Compound & Space group & System & Theory & Remark & Result \\
\hline
Nb2WMo4 & R3m, rhombohedral & Nb-site Ta (site 1 of 2), site fraction 1/8 & vdW-DF3-opt2 & doubtful: it includes the strain energy of another functional's geometry & substitution energy -0.13 eV \\
zinc perrhenate & P-3m1, trigonal & free-standing 2D crystal, 1-layer & r2SCAN+D3(BJ) & - & cleavage energy 0.42 J/m² \\
AgZn4In & F-43m, cubic & neutral In on the Zn site, 24 atoms per supercell, pure elements as reference & r2SCAN & doubtful & defect formation energy 0.81 eV \\
MgHf2In3 & P4/mmm, tetragonal & In-site Hg (next to 4 Hf, 4 In and 4 Mg), 16.7% Hg doping & WC & - & density of states within about 0.4 eV of the Fermi level 0.548 states/eV per atom \\